(110)-oriented cubic ZnAg₂Mg surface (space group Fm3̄m), 6.8 Å thin film / vdW-DF3-opt2 / vacuum work function 4.43 eV
hexagonal ZnSnS₂ (space group P6₃mc), sheet, 4-layer-thick film / rVV10 (remark: doubtful) / vacuum work function 3.46 eV
(112̄0)-oriented trigonal NiLaO₆I surface (space group P312), 7.8 Å thin film / r2SCAN meta-GGA / net spin moment 0.07 μ_B/atom
(100)-oriented tetragonal CuPdBaSb₂ surface (space group P4/nmm), 7.0 Å thin film / r2SCAN+SOC / DOS near E_F (about ±0.2 eV) 0.706 states/eV per atom